Simulation summary

Formula, Symmetry, Theory, Result
Ba2BiUS6, C2/m, r2SCAN+rVV10, mean atoms-in-molecules (AIM) charge on Ba 1.54 e; mean atoms-in-molecules (AIM) charge on Bi 1.45 e; mean atoms-in-molecules (AIM) charge on U 2.14 e; mean atoms-in-molecules (AIM) charge on S -1.11 e
intermetallic Y2Ni16Zn, "R3m, rhombohedral", r2SCAN meta-GGA, mean atoms-in-molecules (AIM) charge on Y 1.76 e; mean atoms-in-molecules (AIM) charge on Ni -0.24 e; mean atoms-in-molecules (AIM) charge on Zn 0.30 e
Y2ZnS4 thiospinel, -, r2SCAN shifted to the HSE06 gap, refractive index n (λ → ∞) 2.38; high-frequency dielectric constant 5.65; refractive index at 589 nm 2.52; direct absorption onset at α = 1 μm⁻¹ 3.03 eV; computed E_onset − E_g 1.38 eV; direct absorption onset at α = 10 μm⁻¹ 3.58 eV
AgCdF6 (silver cadmium fluoride), "P-1, triclinic", r2SCAN shifted to the HSE06 gap, refractive index n (λ → ∞) 2.07; high-frequency dielectric constant 4.28; refractive index at 589 nm 2.34; double refraction at long wavelengths 0.135; Δn(589 nm) 0.312; direct absorption onset at α = 1 μm⁻¹ 1.97 eV
Fr2CuI5 (francium copper iodide), "Fmmm, orthorhombic", r2SCAN+rVV10, V_zz at the Fr nucleus 6.01 ×10²¹ V/m²; EFG asymmetry parameter η at the Fr site 0.27; V_zz at the Cu nucleus -6.78 ×10²¹ V/m²; EFG asymmetry parameter η at the Cu site 0.52; absolute value of eQV_zz/h at the copper nucleus 36.1 MHz; frequency of the uppermost Cu NQR line 18.8 MHz
SrLaMgRuO6, Pc, r2SCAN meta-GGA, maximum local spin magnetic moment μ_spin within a sphere 1.54 Bohr magnetons; energy change from the most favourable altermagnetic order to the most favourable competing order -2.6 meV per magnetic atom
intermetallic CaNiAl2, "Cmcm, orthorhombic", r2SCAN meta-GGA, V_zz at the Ca nucleus -2.84 ×10²¹ V/m²; EFG asymmetry parameter η at the Ca site 0.86; absolute value of eQV_zz/h at the calcium nucleus 2.80 MHz; frequency of the uppermost Ca NQR line 0.552 MHz; V_zz at the Ni nucleus 2.20 ×10²¹ V/m²; EFG asymmetry parameter η at the Ni site 0.76
CdRhIO6, "P-31c, trigonal", r2SCAN meta-GGA, conduction-band effective mass parallel to the ab plane 0.64 m_0; electron effective mass along c 0.44 m_0
Pu2TiF8 (plutonium titanium fluoride), "C2/m, monoclinic", HSE06 hybrid DFT, largest sphere-integrated Pu moment magnitude 4.49 Bohr magnetons; largest sphere-integrated Ti moment magnitude 1.17 Bohr magnetons
C2H6CdO6, "P21/c, monoclinic", r2SCAN + SOC, valence-band spin splitting Δ_v 0.00 meV; VB spin-splitting coefficient α 0.00 eV Å; conduction-band spin splitting 0.00 meV; conduction-band spin-splitting coefficient α 0.00 eV Å
intermetallic HfAu6Zn6, "P6/mmm, hexagonal", r2SCAN meta-GGA, Bader volume averaged over Hf sites 14.4 Å^3; Bader volume averaged over Au sites 21.1 Å^3; Bader volume averaged over Zn sites 11.4 Å^3
intermetallic YTaGa, "P4/nmm, tetragonal", r2SCAN meta-GGA, hyperbolic bandwidth 0.11 eV; avg. Im ε_inter for λ from 800 to 2500 nm 27
C28H28Br2N2O12, "P-1, triclinic", r2SCAN+rVV10, mean atoms-in-molecules (AIM) charge on C 0.31 e; mean atoms-in-molecules (AIM) charge on H 0.34 e; mean atoms-in-molecules (AIM) charge on O -1.26 e; mean atoms-in-molecules (AIM) charge on N -1.38 e; mean atoms-in-molecules (AIM) charge on Br -0.04 e
intermetallic La2Zn15Al2, "R-3m, rhombohedral", r2SCAN meta-GGA, La 5d orbital occupancy per atom 3.3; DOS-weighted average of E − E_F over occupied La 5d states -2.37 eV; La 4f orbital occupancy per atom 0.2; DOS-weighted average of E − E_F over occupied La 4f states -1.67 eV; Zn 3d orbital occupancy per atom 10; DOS-weighted average of E − E_F over occupied Zn 3d states -7.92 eV
PtSnF6 (platinum tin fluoride), "C2/m, monoclinic", r2SCAN+rVV10, atomic volume 14 Å3/atom
Ca2Pt2O7, Fd-3m, r2SCAN meta-GGA, single-crystal elastic constant C11 251 GPa; single-crystal elastic constant C12 118 GPa; single-crystal elastic constant C44 77.6 GPa